Simulation summary

perovskite-structured LaLuO$_{3}$, P21/c phase, (111) film, biaxial strain of -2%; r²SCAN+rVV10 (remark: not checked against measurements); strain-induced energy change ΔE from the zero-stress state: 39.6 meV per formula unit; average biaxial stress (+ tensile, − compressive): -4.8 GPa
perovskite-structured KNbO$_{3}$, R3m phase, (110) film, biaxial strain of 0%; r²SCAN+rVV10 (remark: not checked against measurements; one mode may be slightly unstable); strain-induced energy change ΔE from the zero-stress state: -0.4 meV per formula unit; average biaxial stress (+ tensile, − compressive): 0.2 GPa
Ruddlesden-Popper Ca4Hf3O10, (001) film at 0% biaxial strain, space group P21/c; LDA (remark: not checked against measurements; the Ruddlesden-Popper cell can't hold tilts that may lower it); strain-induced energy change ΔE from the zero-stress state: 52.9 meV per formula unit; average biaxial stress (+ tensile, − compressive): -0.2 GPa
perovskite-structured GdScO$_{3}$, P$\bar{1}$ phase, (110) film, biaxial strain of 0%; r²SCAN+rVV10 (remark: not checked against measurements); strain-induced energy change ΔE from the zero-stress state: 24.2 meV per formula unit; average biaxial stress (+ tensile, − compressive): -0.4 GPa